With r²SCAN+U, we obtain for triclinic MgHgCoWO6 [P1] (remark: the magnetic order is undecided) a net spin moment of 0.2 μB/atom.

With DFT-r2SCAN, we obtain for monoclinic ThFeNi2Pt2 [Cm] a net spin moment of 0.7 μB/atom.